KAc2SbTe2 (P-3m1, no. 164)
functional: r2SCAN+rVV10
energy of formation: -1.67 eV/atom

LiSr2MgZnGaN4 (P21, no. 4)
functional: HSEsol
energy of formation: -0.66 eV/atom

V7SiO20 (P1)
functional: r2SCANh
energy of formation: -2.41 eV/atom

Ti4Au4C3 (P-6m2, no. 187)
functional: r²SCAN
volume: 13.6 Å³/atom

Y5O4 (P63/mmc, no. 194)
functional: r²SCAN
bulk modulus: 78 GPa

η2-CuAl (C2/m, no. 12), (11-2) facet
functional: r²SCAN
surface energy: 1.43 J/m2

Sr2IrVO6 (I4/m, no. 87)
functional: r2SCAN+U
net moment: 0.00 μB/atom

Ba2Pd6Si (R-3m, no. 166), (20-25) facet
functional: r²SCAN
work function: 3.40 eV

V5S8 (C2/m)
functional: r²SCAN
energy of formation: -1.16 eV/atom

Ca2AlNbO6 (R-3, no. 148)
functional: r²SCAN
net moment: 0.00 μB/atom

LuScPd (Pnma, no. 62)
functional: r²SCAN
energy of formation: -0.67 eV/atom

BaZnAs4 (Fdd2, no. 43)
functional: a learned potential, on a structure that the potential relaxed and DFT didn't
volume by a learned potential, on a structure that it relaxed and DFT didn't: 24.34 Å³ per atom
formation energy by a learned potential, on a structure that it relaxed and DFT didn't: -0.532 eV per atom
energy above rivals by a learned potential, on a structure that it relaxed and DFT didn't: 69 meV per atom

NaLi10Ca4NbSi4S20 (C2, no. 5)
functional: r2SCAN+rVV10
volume: 19.6 Å³/atom

Li2Nb3O6 (P-31m, no. 162)
functional: r²SCAN
density: 5.52 g/cm³
energy above competing phases: 73 meV/atom
cohesive energy: 6.18 eV/atom
states at Fermi level: 0.16 per eV per atom

CoTa2F12·2H2O (P-1, no. 2)
functional: r2SCAN+U+rVV10
remark: the magnetic order is undecided
largest atomic moment: 2.63 μB
magnetisation: 0.14 T
lead of parallel spins over the best other order: -1 meV per magnetic atom

Cr5O12 (Ia-3d, no. 230)
functional: r2SCAN+U
largest atomic moment: 2.32 μB
magnetisation: 0.00 T
lead of parallel spins over the best other order: -11 meV per magnetic atom

MnP-type palladium monosilicide (Pnma, no. 62), (012) facet
functional: r²SCAN
work function: 4.64 eV

Sc5Hf2Ta3Os10 (Immm, no. 71), (152) facet
functional: r²SCAN
surface energy: 2.85 J/m2

MoTc2Si (P42/n, no. 86)
functional: r²SCAN
net moment: 0.00 μB/atom

Au9Ti24N16 (Cm, no. 8), (001) facet
functional: r²SCAN
work function: 4.27 eV

cadmium silicon diphosphide (CdSiP2) (P41212, no. 92)
functional: r2SCAN+rVV10
bulk modulus: 75 GPa
experimental value: CdSiP2 (chalcopyrite, I-42d): bulk modulus 97 GPa

Ba4N2Cl (R-3m)
functional: r2SCAN+rVV10
bulk modulus: 29 GPa

PdPtRu2Te8 (P-1, no. 2), (101) facet
functional: r2SCAN+rVV10
surface energy: 0.81 J/m2

ZnIn30MoO32 (P4mm, no. 99)
functional: r²SCAN
remark: the magnetic order is undecided
net moment: 0.03 μB/atom

CaNiPd4Zn4 (P4/m, no. 83)
functional: r²SCAN
bulk modulus: 122 GPa

Gd7AlV8O32 (Fmm2, no. 42), (100) facet
functional: r²SCAN
surface energy: 0.55 J/m2

CrZr6Br12 (R-3, no. 148)
functional: r²SCAN
energy of formation: -1.42 eV/atom

Zn2Sn3Ta2O13 (P-1, no. 2)
functional: r²SCAN
volume: 11.8 Å³/atom

Be49C17N10 (Cm)
functional: r²SCAN
energy of formation: -0.54 eV/atom

Hf3Pt2C2 (R-3m)
functional: r²SCAN
shear modulus: 76 GPa
Young's modulus: 201 GPa

Tl3CdICl4 (C2/m, no. 12)
functional: r2SCAN+rVV10
net moment: 0.00 μB/atom

CdZn2Sn3N6 (I-42d), (116) surface
functional: r2SCAN+rVV10
remark: may be polar
surface energy: 2.11 J/m2